DFT results

Q: What does vdW-DF2 give for N-site P (next to 2 Nb and 4 Ti) in C2N3Nb2Ti3 [I4/mmm, no. 139] (1 in 15)?
A: The density of states within about 0.4 eV of the Fermi energy is 0.405 states/eV per atom.

Task: estimate the DFT-LDA result for GaGeRu6 [P-6m2, no. 187] (remark: doubtful: the cell and its end members may not have kept one structure).
Answer: mixing energy relative to Ru3Ge and Ru3Ga in the P63/mmc structure 0.217 meV/atom

Task: estimate the r2SCAN meta-GGA result for S substituting for B in YRh4B4 [P42/nmc] (1 in 16).
Answer: density of states within about 0.4 eV of the Fermi energy 0.361 states/eV per atom

Q: What does r²SCAN0 give for a neutral O interstitial in HfS3Se3Sn2 [R3, no. 146] (36-atom cell)?
A: The calculated width of the largest electronic gap close to EF is 2.051 eV and the calculated electronic gap between occupied and empty levels is 2.051 eV.

Task: estimate the r2SCAN meta-GGA result for Ge-site vanadium in stannite Cu2GeTe4Zn (1 in 5).
Answer: a 6.021 Å, lattice parameter c 11.98 Å and relative change in volume per atom -0.332 %

Task: estimate the optB86b-vdW result for Si-site Pb (site 5 of 6) in GeSi3Sn2 [P3m1, no. 156] (1 in 18) (remark: doubtful: it includes the strain energy of another functional's geometry).
Answer: substitutional energy 0.95 eV

Task: estimate the HISS+SOC result for the (110) surface of zinc-blende BePo [F-43m] (8.2 Å film).
Answer: calculated Eg (direct) 2.367 eV

Task: estimate the r2SCAN meta-GGA result for the (110) surface of CuFePd2 [P4/mmm, no. 123] (5.8 Å film).
Answer: work function Φ 4.69 eV

Q: What does HSE06 hybrid DFT give for the (010) surface of BeCdHgTe3 [Cm, no. 8] (4.3 Å film)?
A: The CBM depth below vacuum is 3.11 eV.

Q: What does MACE-MPA-0 (machine-learned potential) give for AgMgZr [P4/nmm, no. 129]?
A: The GH is 29.38 GPa, the E_Hill is 76.93 GPa, the single-crystal elastic constant C11 is 110.8 GPa, the single-crystal elastic constant C12 is 48.98 GPa, the single-crystal elastic constant C13 is 58.70 GPa and the single-crystal elastic constant C33 is 67.99 GPa.

Q: What does HSE06+D3 give for a two-dimensional structure of BiSb3Se4Te2 [Cm, no. 8] (2 layers)?
A: The mean nearest-neighbour (NN) spacing is 2.789 Å, the geometric thickness (center to center of the outermost atoms) is 17.35 Å and the mean layer spacing is 10.10 Å.

Task: estimate the r2SCAN meta-GGA result for the (010) surface of cobalt pyrovanadate [C2/m, no. 12] (8.5 Å film) (remark: doubtful: the cell isn't fully relaxed).
Answer: CBM depth below vacuum 5.01 eV

Task: estimate the HISS result for Cu-site Fe in stannite CdCu2SnTe4 (1 in 8).
Answer: calculated electronic gap between occupied and empty levels 1.072 eV, net μ_spin per cell 3 μB and largest local spin magnetic moment μ_spin 2.904 μB

Task: estimate the DFT (PBEsol) result for SSe3Te2Y4 [C2, no. 5].
Answer: mh* (harmonic average over directions) 0.326 m_e, GH 22.76 GPa, E_Hill 58.06 GPa, Γ-point frequency of the computational cell's topmost phonon branch 265.0 cm⁻¹, mixing energy relative to Y2Se2Te and Y2S2Te in the Immm structure 3.746 meV/atom and isotropic Poisson ratio (VRH) 0.275

Q: What does DFT (PBEsol) give for Si-site Ga in GeN2OSi [Cc, no. 9] (25% Ga)?
A: The spectral reflectance at 589 nm is 8.822 %, the index of refraction at 589 nm is 1.835, the absorption index k at 589 nm is 0.116, the index of refraction at 193 nm is 2.253 and the absorption index k at 193 nm is 0.663.

Q: What does MS1 give for C-site Si (site 3 of 3) in C5Ti8 [R-3m, no. 166] (1 in 10) (remark: doubtful: the average over energy may be far from the value at the Fermi level itself, and can even change the other way)?
A: The density of states within about 0.4 eV of the Fermi energy is 0.494 states/eV per atom.